First-principles data

We ran HSE on interstitial Cl in amorphous Si3N4 (remark: this method missed its lab check in oxides; a learned potential made the glass) and found that its spread (1σ) across sites of the vertical defect level above E_v for charge 0 to -1 is 0.50 eV.
We ran HSE on a B interstitial defect in a-Al50N50 (remark: this method missed its lab check in oxides; a learned potential made the glass; often inside a band) and found that its spread (1σ) across sites of the vertical defect level above E_v for charge +1 to +2 is 0.24 eV.
When a Ti substitutional on W in a-W25O75 is calculated with HSE (remark: this method missed its lab check; a learned potential made the glass; only 2 of 6 sites gave a value), the spread (1σ) across sites of the vertical defect level above E_v for charge -2 to -1 is 0.03 eV.
When a Ge substitutional on Si in a-Si36.36O45.45N18.18 is calculated with HSE (remark: this method missed its lab check in oxides; a learned potential made the glass; HSE06 spreads holes too much in silica; often inside a band), the spread (1σ) across sites of the vertical defect level above E_v for charge -1 to -2 is 0.87 eV.
We ran HSE on an Au substitutional on La in a-La40O60 (remark: this method missed its lab check; a learned potential made the glass) and found that its spread (1σ) across sites of the vertical defect level above E_v for charge +1 to 0 is 0.28 eV, its spread (1σ) across sites of the vertical defect level above E_v for charge 0 to -1 is 0.20 eV, its spread (1σ) across sites of the vertical defect level above E_v for charge -1 to 0 is 0.45 eV and its spread (1σ) across sites of the vertical defect level above E_v for charge -1 to -2 is 0.57 eV.
When a tellurium atom occupying an indium site in InGaZnO4 glass is calculated with HSE (remark: this method missed its lab check; a learned potential made the glass), the spread (1σ) across sites of the vertical defect level above E_v for charge +2 to +1 is 0.35 eV and the spread (1σ) across sites of the vertical defect level above E_v for charge 0 to +1 is 0.33 eV.
When a Ce substitutional on Zr in a-Zr33.33O66.67 is calculated with HSE (remark: this method missed its lab check; a learned potential made the glass; only 2 of 6 sites gave a value), the spread (1σ) across sites of the vertical defect level above E_v for charge +1 to 0 is 0.22 eV.
We ran HSE on a P substitutional on Ga in a-Ga40O60 (remark: this method missed its lab check; a learned potential made the glass; only 2 of 6 sites gave a value) and found that its spread (1σ) across sites of the vertical defect level above E_v for charge +1 to +2 is 1.10 eV.